Simulation summary

* VZrS2Se2 (#10), freestanding sheet, 2-layer-thick film: rev-vdW-DF2 work function Φ 5.76 eV